SiO₂(101) (α-cristobalite, 4.9 single silanols/nm²), reaction O-SiHCl2* + H → O-SiCl2* + H2 (hydrogen abstraction by a radical; following O-H* + SiHCl3 → O-SiHCl2* + HCl; the grafted Si is bonded to one O of the surface), calculated in a cell of 1.63 square nanometers | r2SCAN+rVV10 (remark: charges from the smooth valence density) | Bader atomic charge on the reacting Si centre at the saddle point 2.86 e